Computed values

Within DFT (r2SCAN), HfCoNiSn (space group No. 216) is found to have a plasma energy of 1.88 eV, an rms Fermi velocity ⟨v_F²⟩^(1/2) of 2.37 ×10⁵ m/s and a figure of merit ρ_0λ of 37.0 ×10⁻¹⁶ Ω m².
Ba3Sn5 (space group No. 63) was studied in DFT (r2SCAN), where its plasma energy equals 2.10 eV, its rms Fermi velocity ⟨v_F²⟩^(1/2) equals 3.52 ×10⁵ m/s, its figure of merit ρ_0λ equals 41.1 ×10⁻¹⁶ Ω m², its minimum plasma frequency equals 1.82 eV, its maximum plasma energy ħω_p equals 2.23 eV and its product of resistivity and electron mean free path along the most favourable axis equals 37.2 ×10⁻¹⁶ Ω m².
Within DFT (r2SCAN), Y2ScZrAs4 (space group No. 10) is found to have a plasma energy of 3.98 eV, an rms Fermi velocity ⟨v_F²⟩^(1/2) of 7.81 ×10⁵ m/s, a figure of merit ρ_0λ of 24.5 ×10⁻¹⁶ Ω m², a minimum plasma frequency of 3.88 eV, a maximum plasma energy ħω_p of 4.08 eV and a product of resistivity and electron mean free path along the most favourable axis of 23.6 ×10⁻¹⁶ Ω m².
Within DFT (r2SCAN), SrPtN (space group No. 123) is found to have a plasma energy of 5.38 eV, an rms Fermi velocity ⟨v_F²⟩^(1/2) of 8.34 ×10⁵ m/s, a figure of merit ρ_0λ of 14.2 ×10⁻¹⁶ Ω m², a minimum plasma frequency of 1.85 eV, a maximum plasma energy ħω_p of 8.95 eV and a product of resistivity and electron mean free path along the most favourable axis of 5.18 ×10⁻¹⁶ Ω m².